DFT results

orthorhombic ScZr$_{2}$N (Cmmm, #65) by GGA-PBEsol → heat of formation -0.99 eV atom⁻¹
tetragonal HfRu$_{2}$B$_{2}$ (I4/mmm, #139), at a pressure of 4 GPa by r²SCAN → volume per atom 11.8 Å3/atom
tetragonal SrGeSSe (P4/mmm, #123) by TPSSh → calculated E$_{g}$^dir 1.151 eV
orthorhombic TaNb$_{2}$Cr$_{2}$Mo (Cmmm, #65), under biaxial strain of -1.2% in the (010) plane by GGA-PBEsol → lowest q = 0 optical phonon frequency ν$_{opt}$ (minus sign if imaginary) 74.37 cm-1